Simulation summary

Formula & Symmetry & System & Functional & Nearest-neighbour distance of S in the bulk, charge state 0 [Å] & net charge on the sulfur atom from Löwdin population analysis, for the bulk defect with total charge 0 [e] & ΔV$_{rel}$ (bulk, q = 0) [Å^3] \\
\hline
CdTe & F$\bar{4}$3m, No. 216 & Te-site S in the core of the 30° Te-core Shockley partial, dislocation with b = 1/6⟨112⟩ and u = ⟨110⟩ on the (111) slip plane, lowest-energy core found, one defect per 18.5 Å of dislocation & r2SCAN & 2.60 & -1.10 & -22.9 \\